First-principles data

- magnesium-doped GaN containing 24 mol% AlN, with a dopant concentration of 10^16 cm⁻³, after growth in 10^0 bar of hydrogen at 950 °C and anion share 1 followed by annealing at 950 °C: HSE (33% exact exchange) (remark: hydrogen from H2 or its compound with the anion, whichever gives it the lower chemical potential) acceptor energy level 0.568 eV
- CuInSnS4 [Imma]: r2SCAN+rVV10 heat of formation -0.61 eV per atom
- trigonal Li3GdSb2 [P-3m1]: r2SCAN largest atom-resolved magnetic moment 7.07 μB, saturation magnetization 0.00 T, magnetic energy difference ΔE = E_other − E_FM (lowest-energy other order) -1 meV per magnetic atom
- ZnTe:P ([P] = 10^19.23 cm⁻³, growth temperature 1000 °C, anion share 0.23): HSE (33% exact exchange) defect energies in mass action log10 of the p-type carrier density in 1/cm³ 19.22, solute supersaturation Δμ -0.216 eV